According to HISS, substitutional indium (In_Al) near the interface in an amorphous Al2O3-on-InGa3Zn2O8 stack, both layers amorphous (0.0 Å from interface 2 in a-InGa3Zn2O8, coordinated by 4 O) (remark: one site in one model; a metastable level in HSE06; the same calculation in HSE06 missed its lab check) has an Et − Ev (+1/0), a-InGa3Zn2O8 of 1.45 eV.
According to HSE, interstitial O near the interface of amorphous HfO2 on amorphous InGa3Zn2O8 (2.5 Å into the amorphous HfO2 from interface 1, bonded to 2 Hf + 1 O at charge +2, bonded to 3 Hf + 1 Zn at charge -2) (remark: one site in one model; a metastable level; the defect moves or rebonds away from this site; its depth differs with its charge; this method missed its lab check) has an Et − Ev (+2/+1), a-InGa3Zn2O8 of 1.47 eV, an E_CBM(a-InGa3Zn2O8) − ε(+2/+1) of 1.39 eV, an Et − Ev (+2/+1), a-HfO2 of 0.93 eV and an E_CBM(a-HfO2) − ε(+2/+1) of 4.63 eV.